β-gallia, (S(O) + V(O)) complex, most stable configuration on the diffusion path | GGA-PBEsol (remark: a rival form or path lies close; not checked against measurements) | relaxation volume ΔV_rel of the 0 charge state 6.4 Å³
zinc(II) oxide (ZnO), (Be(Zn) + V(Zn)) complex, most stable configuration on the diffusion path | HSE06 (remark: a rival form or path lies close; not checked against measurements) | Ω_rel for q = -2 with EF at the valence-band maximum -10.6 Å³ | relaxation volume in charge state -2 with the Fermi level at the conduction band minimum -15.7 Å³
rhombohedral lanthanum aluminum oxide, (Mg(Al) + N(O)) complex, ground-state configuration in each charge state | DD-r2SCAN (remark: rough, as the host's stress is far from linear; not checked against measurements) | Ω_rel for q = +2 with EF at the valence-band maximum 17.5 Å³ | relaxation volume in charge state +2 with the Fermi level at the conduction band minimum 14.9 Å³ | dE_f/dε_∥ ((001) biaxial strain, tension positive, charge state +2, EF = E_VBM) -441 meV/% | lowest slope of formation energy vs. tensile strain among defect orientations, uniaxial stress along [100], charge +2, Fermi level at the valence band maximum -154 meV/% | max. dE_f/dε over orientations (uniaxial stress ∥ [100], tensile ε > 0, q = +2, EF = E_VBM) -45 meV/%
monoclinic zirconium oxide (P21/c, #14), (Ca(Zr) + Ge(Zr)) complex, ground-state configuration in each charge state | r²SCAN (remark: the pair may not be bound; not checked against measurements) | Ω_rel for q = -4 with EF at the valence-band maximum 21.5 Å³ | relaxation volume in charge state -4 with the Fermi level at the conduction band minimum 21.0 Å³ | dE_f/dε_∥ ((001) biaxial strain, tension positive, charge state -4, EF = E_VBM) -388 meV/% | first derivative of the defect formation energy with respect to tensile strain, [100] uniaxial stress, q = -4, Fermi level pinned at the top of the valence band -256 meV/%
4H-SiC (P63mc), As on Si's site next to N on C's site, in its lowest form at each charge | DD-r2SCAN (remark: not checked against measurements) | Ω_rel for q = +1 with EF at the valence-band maximum 3.0 Å³ | relaxation volume in charge state +1 with the Fermi level at the conduction band minimum 3.5 Å³ | dE_f/dε_∥ ((001) biaxial strain, tension positive, charge state +1, EF = E_VBM) -157 meV/% | lowest slope of formation energy vs. tensile strain among defect orientations, uniaxial stress along [100], charge +1, Fermi level at the valence band maximum -98 meV/% | max. dE_f/dε over orientations (uniaxial stress ∥ [100], tensile ε > 0, q = +1, EF = E_VBM) 8 meV/%
ZrSiO4 (I41/amd), Al on Si's site next to P on Si's site, in its lowest form at each charge | HSE06 (remark: not checked against measurements) | Ω_rel for q = +1 with EF at the valence-band maximum 3.6 Å³ | relaxation volume in charge state +1 with the Fermi level at the conduction band minimum 8.0 Å³
BN (F-43m), Mg on B's site, in its lowest form at each charge | HSEsol (remark: not checked against measurements) | Ω_rel for q = -1 with EF at the valence-band maximum 9.9 Å³ | relaxation volume in charge state -1 with the Fermi level at the conduction band minimum 9.4 Å³ | dE_f/dε_∥ ((001) biaxial strain, tension positive, charge state -1, EF = E_VBM) -396 meV/% | first derivative of the defect formation energy with respect to tensile strain, [110] uniaxial stress, q = -1, Fermi level pinned at the top of the valence band -200 meV/%
bixbyite indium sesquioxide (Ia-3, #206), (N(O) + Zr(In)) complex, ground-state configuration in each charge state | HSE06 (remark: not checked against measurements) | relaxation volume ΔV_rel of the 0 charge state 1.0 Å³ | minimum dE_f/dε over defect orientations for biaxial tensile strain in the (001) plane, charge state 0 -22 meV/% | upper bound over defect orientations of the formation energy change per unit tensile biaxial strain in the (001) plane, defect charge 0 -2 meV/% | lowest slope of formation energy vs. tensile strain among defect orientations, uniaxial stress along [110], charge 0 -15 meV/% | maximum ∂E_form/∂ε over orientations, uniaxial tension along [110] with lateral relaxation, charge state 0 1 meV/%